Computed values

RuO$_2$ (P4$_2$/mnm, tetragonal), Ru-site Ca, 1 out of 8 / DFT (r2SCAN) / substitution energy E$_{sub}$: -3.00 eV
MoBa$_3$O$_6$ (C2/m, monoclinic), Ba-site Sr (6-fold site), 1 out of 12 / DFT (r2SCAN) / substitution energy E$_{sub}$: -0.75 eV
SnTi$_4$C$_2$P (P$\bar{6}$m2, hexagonal), Ti-site Sc (site 2 of 2), 1 out of 16 / PET-OMAD-S (machine-learned potential) / substitution energy E$_{sub}$: 0.30 eV
Rh3Te8 (R-3), P substituting for Te (4-fold site), 1 in 24 / DFT (r2SCAN) / substitution energy E$_{sub}$: 0.25 eV
Ag$_3$Cs$_3$P$_2$ (R$\bar{3}$m, rhombohedral), Ag-site Cd, 1 out of 12 / r²SCAN+D4 (remark: doubtful) / substitution energy E$_{sub}$: 0.72 eV
CdAg$_2$SiSe$_3$Te (Cm, monoclinic), Cd-site Ga, 1 out of 4 / r²SCAN+SOC (remark: doubtful: it includes the strain energy of another functional's geometry) / substitution energy E$_{sub}$: 1.00 eV
ZrHf$_2$SeTe$_5$ (P3m1, trigonal), Hf-site Bi (next to 6 Te), 1 out of 8 / r²SCAN+D3(BJ) / substitution energy E$_{sub}$: 3.21 eV
AlGa$_5$N$_5$As (Cm, monoclinic), N-site P (site 3 of 5), 1 out of 15 / DFT-PBEsol / substitution energy E$_{sub}$: 1.56 eV
Pb₆SSeTe₄ (P1), Al_{Pb} defect (next to 2 S and 4 Te), 1 in every 18 substituted / DFT (LDA) (remark: doubtful: it includes the strain energy of another functional's geometry) / substitution energy E$_{sub}$: -0.03 eV
TiZr$_5$HfN$_7$ (Cm, monoclinic), N-site O (site 6 of 7), 1 out of 21 / DFT (r2SCAN) / substitution energy E$_{sub}$: -1.41 eV
half-Heusler SnCoTa, Sn-site P, 1 out of 8 / hybrid DFT (HSE06) (remark: doubtful: it includes the strain energy of another functional's geometry) / substitution energy E$_{sub}$: -0.23 eV
corundum-type Ti$_2$O$_3$ (R$\bar{3}$c, rhombohedral), Ti-site Al, 1 out of 16 / DFT (LDA) (remark: doubtful: it includes the strain energy of another functional's geometry) / substitution energy E$_{sub}$: 0.32 eV
Z phase (CrNbN), Cr-site W, 1 out of 8 / DFT-PBEsol / substitution energy E$_{sub}$: 0.18 eV
In$_3$NP$_2$ (I$\bar{4}$m2, tetragonal), In-site Fe (next to 2 N and 2 P), 1 out of 15 / hybrid DFT (HSE06) / substitution energy E$_{sub}$: 0.40 eV
RuLaMg (P31m, trigonal), Ru-site Au (next to 3 La and 6 Mg), 1 out of 9 / MS-B86bl (remark: doubtful: it includes the strain energy of another functional's geometry) / substitution energy E$_{sub}$: -2.53 eV
In$_4$Ag$_6$Sr (P3, trigonal), In-site Tl (11-fold site), 1 out of 12 / AM05 (remark: doubtful: it includes the strain energy of another functional's geometry) / substitution energy E$_{sub}$: 0.37 eV
Zr3TiVGe3 (P-31m), Sb substituting for Ge, 1 in 12 / PET-OMat-S (machine-learned potential) / substitution energy E$_{sub}$: 0.61 eV
Al$_3$InB$_2$As$_6$ (P1, triclinic), B-site Si (site 1 of 2), 1 out of 4 / MS1 (remark: doubtful: it includes the strain energy of another functional's geometry) / substitution energy E$_{sub}$: -0.63 eV
ZrNiGa (P-62m), Y substituting for Zr, 1 in 9 / N12 (remark: doubtful: it includes the strain energy of another functional's geometry) / substitution energy E$_{sub}$: 0.26 eV
cinnabar-type CdTe, Cd-site Al, 1 out of 12 / DFT-PBEsol (remark: doubtful) / substitution energy E$_{sub}$: 0.72 eV
In$_3$IrCa$_3$Ge$_2$ (P31m, trigonal), Ge-site Si, 1 out of 6 / BEEF-vdW / substitution energy E$_{sub}$: 0.40 eV
hexagonal GeSb4Te7 (P-3m1), C substituting for Ge, 1 in 4 / r²SCAN+rVV10 / substitution energy E$_{sub}$: 4.24 eV
NiRhSi$_2$ (P4mm, tetragonal), Si-site Ge (next to 4 Ni, 2 Rh and 4 Si), 1 out of 16 / MACE-MPA-0 (machine-learned potential) / substitution energy E$_{sub}$: 0.67 eV
Ni$_2$Ir (I4/mmm, tetragonal), Ni-site Pt, 1 out of 18 / DFT (r2SCAN) / substitution energy E$_{sub}$: -0.04 eV